Computed values

Au4Ni5 in No. 139 / EAM (force field) / stiffness matrix element C44: 56.00 GPa / highest phonon frequency at q = 0 for the cell used in the calculation: 211.4 cm⁻¹ / Poisson's ratio (Voigt–Reuss–Hill average): 0.381 / longitudinal wave speed cL in a polycrystal: 3.558 km/s / transverse elastic wave velocity in the polycrystal: 1.559 km/s / Debye temperature ΘD from the average sound velocity: 218.8 K
CuGeAsS in R3m / SevenNet-0 (machine-learned potential) / stiffness matrix element C44: 14.77 GPa / Poisson's ratio (Voigt–Reuss–Hill average): 0.360 / longitudinal wave speed cL in a polycrystal: 4.043 km/s / transverse elastic wave velocity in the polycrystal: 1.891 km/s / Debye temperature ΘD from the average sound velocity: 231.6 K
La2YO3 in P-3m1 / SevenNet-0 (machine-learned potential) / stiffness matrix element C44: 56.42 GPa / Poisson's ratio (Voigt–Reuss–Hill average): 0.329 / longitudinal wave speed cL in a polycrystal: 5.065 km/s / transverse elastic wave velocity in the polycrystal: 2.557 km/s / Debye temperature ΘD from the average sound velocity: 337.3 K
Ti8C4NO3 in No. 166 / SevenNet-l3i5 (machine-learned potential) / stiffness matrix element C44: 104.0 GPa / Poisson's ratio (Voigt–Reuss–Hill average): 0.282